Simulation summary

Formula, Space group, System, Method, Remark, Result
In3AlAs4 (indium aluminum arsenide), "P-43m, cubic", "Pt_{Al} center, an ordered alloy", DFT-HSE06, "spin-orbit coupling matters here, and is left out; less sure for a partly filled d or f shell; a lower state may be missing", (+/0) CTL above the VBM 0.35 eV; (+/0) CTL below the CBM 0.69 eV; (0/-) CTL above the VBM 0.85 eV; (0/-) CTL below the CBM 0.19 eV
"Si(100)-(2×1), with one F on each dimer atom", -, "surface Si atom (bonded to F and 2 Si, and to O of the adsorbate; 1.4 Å below the adsorbate-free surface's top heavy atom) beside reacted HCOOH (inserted into a surface Si-Si bond), coverage 0.85 per nm²", PBEsol ΔSCF on r2SCAN+rVV10 geometries, other products may be lower, "Si 2p3/2 binding energy (referenced to the vacuum level of the adsorbate-free surface, calibrated to one measured line) 107.32 eV; Si 2p3/2 relative binding energy (substrate line set to zero) 1.68 eV"
inward diffusion of N at the C49-TiSi2(021) surface terminated by Si, -, "axes a < c < b, the most weakly bound atom of an adsorbed layer of 4.9 N atoms/nm² (4 per cell), with the others left on the surface, from its most stable site on the surface to that up to 2.37 Å deep", RPBE + harmonic transition-state theory on rescaled rev-vdW-DF2 geometries and vibrations, not checked against measurements; the real surface would probably be partly covered by its own adatoms, log₁₀[k(200 °C)/s⁻¹] -2.0; log₁₀[k(300 °C)/s⁻¹] 0.6; log₁₀[k(400 °C)/s⁻¹] 2.4
Ti_Si in the vicinity of the Si4O5N2/Si(001) interface, -, "1.5 Å into the amorphous Si4O5N2 from interface 2, at a site bonded to 1 N + 3 O", DFT-HSE06, one site in one model; shallow levels aren't counted, most stable charge state over the full Si bandgap 0.00 e
α-quartz germania, "P3_121, trigonal", "nearest-neighbor Al_{Ge}–F_{O} pair, charge -1, spin 1/2, about C1 symmetry, nucleus: O with 2 Ge at 1.73 to 1.76 Å, 3.29 Å from the atom with the most spin", r2SCAN on HSE06 geometries, this charge is never the stable one, ¹⁷O CQ -7.31 MHz; site spin magnetisation (Voronoi-cell integration) 0.013 electrons
amorphous In-Ga-Zn oxide (In:Ga:Zn = 5:1:6), -, "O atom (bonded to 3 In and 1 Zn at 1.99 to 2.20 Å), defect-free, quenched sample 6", LAK on r2SCAN geometries, such values missed their lab check; a learned potential made the glass, nuclear quadrupole coupling constant C_Q of ¹⁷O 3.02 MHz
Co, Fm-3m, "Br trapped at a vacancy, ferromagnetic, vacancies in equilibrium, under 1 bar each of HBr and H2, if no compound forms", PBEsol on rescaled RPBE geometries, not checked against measurements, log₁₀ solubility of Br (Br/host atomic ratio) at 100 °C -43.9; log₁₀ solubility of Br (Br/host atomic ratio) at 400 °C -26.2; log₁₀ solubility of Br (Br/host atomic ratio) at 800 °C -18.0
a single Ru adatom on Au(111) under 1.5% of biaxial tension, -, -, transition-state theory on PBEsol with r2SCAN+rVV10's prefactor, "not checked against measurements; the prefactor is assumed, and may be tenfold off", "site-exchange rate per path with a top-layer atom, 25 °C 17 s⁻¹; site-exchange rate per path with a top-layer atom, 100 °C 3000 s⁻¹; site-exchange rate per path with a top-layer atom, 250 °C 1.1e+06 s⁻¹; site-exchange rate per path with a top-layer atom, 400 °C 2.9e+07 s⁻¹"
Si–C bond cleavage in the low-k organosilicate cluster model Si(OH)2F–CH3 by OH⁻ with N(CH3)4⁺ in aqueous solution, -, "3 further explicit waters, etchant at 1 mol/L, its parts already together, associative path", LC-ωPBE-D3(BJ)/SMD//B3LYP-D4, this method missed its lab check, "G_rel of the reactant complex (RC) at 25 °C, with the infinitely separated reactants set to zero -20.1 kJ mol⁻¹; first transition-state free energy referenced to the reactants at infinite separation (silicon–oxygen bond formation, 25 °C) 38.9 kJ mol⁻¹; free energy of the adduct intermediate relative to the isolated reactants at 25 °C 5.6 kJ mol⁻¹; Gibbs free energy change ΔG on going from the separated reactants to the second TS (Si–C scission and hydrogen transfer) at 25 °C 117.9 kJ mol⁻¹; Gibbs free energy of the product complex relative to the separated reactants at 25 °C -103.0 kJ mol⁻¹"
2-atom magnesium cluster adsorbed on the α-cristobalite SiO2(101) surface bearing 2.4 trimethylsiloxy and 2.4 OH groups per nm², -, unreacted with the surface, rev-vdW-DF2, the same calculation in r2SCAN+rVV10 missed its lab check; an atom lies within the surface, energy change on going from the flat-lying to the heaped or upright form -0.05 eV
amorphous oxide of Ga and Zn in the atomic ratio 5:1, -, "Ga atom (with a share of the trapped electrons; neighbours O at 1.97, 1.97, 2.04 and 2.08 Å; nearest metal Ga at 2.44 Å; 2.24 Å from the defect) at interstitial H (charge -1; as a hydroxyl; nearest metals Ga at 2.2 Å, Zn at 2.5 Å, Ga at 2.5 Å, Ga at 2.7 Å and Ga at 3.1 Å)", r2SCAN ΔSCF, "not checked against measurements; a learned potential made the glass; metals trap two of the electrons; includes a lasting rearrangement of the glass; without the cell's charged background, about 0.2 eV higher per unit of positive charge", "EB(Ga 2p) − ⟨EB(Ga 2p, defect-free film)⟩ -0.51 eV"
reactant complex of the gas-phase oxygen transfer MoCp(CO)(NO) + N2O → MoOCp(CO)(NO) + N2, -, singlet, ωB97X-D3(BJ), -, d(Mo–N) of the additional bond between the reactants 2.12 Å; MBO(Mo–N) for the additional bond between reactants 1 and 2 0.28; net Hirshfeld charge on the first reactant moiety -0.05 e
Si2CN4 (silicon carbodiimide nitride), "Aea2, orthorhombic", "Be_{Si} center, with chemical potentials relative to the elements of -2.6 eV for Be and -2.98 eV for Si", r2SCAN with HSE06 band edges + a polaron self-interaction correction, the host itself is unstable; the chemical potentials are unsure; not checked against measurements, formation energy at the VBM for charge state -1 4.49 eV
Ir(111)-(2×2) with 0.25 ML of O in fcc sites, -, "surface Ir atom (bonded to O and 9 Ir, and to Sn of the adsorbate; 1.2 Å below the adsorbate-free surface's top heavy atom; one of 3 alike) beside reacted SnCl4 (split into ClSn (on Ir) and 3 × Cl (on Ir)), coverage 0.98 per nm²", r2SCAN on r2SCAN+rVV10 geometries, other products may be lower, "net Bader charge of the iridium atom in the ground state 0.10 e; QTAIM charge of Ir in the presence of the core hole, including the hole's charge -0.05 e"
fivefold site on the (01-12) surface of GaF3, -, "reaction Ga(CF3COO)* + 2 F* → Ga vacancy + GaF2(CF3COO)(g) at a top Ga atom (originally bonded to 5 F), 2.01 nm² cell", RPBE//r2SCAN+rVV10, not checked against measurements, desorption energy (E_des) of the etch product 2.43 eV
gas-phase ligand exchange ScCp2Cl + Zn(C2H5)2 → Sc(C2H5)Cp2 + Zn(C2H5)Cl, -, -, ωB97M-V//ωB97X-D3(BJ), not checked against measurements, 298 K reaction enthalpy 57.4 kJ mol⁻¹; reaction free energy ΔG at 100 °C and 1 bar 65.1 kJ mol⁻¹; reaction free energy ΔG at 200 °C and 1 bar 66.6 kJ mol⁻¹; reaction free energy ΔG at 300 °C and 1 bar 68.0 kJ mol⁻¹; reaction free energy ΔG at 400 °C and 1 bar 69.3 kJ mol⁻¹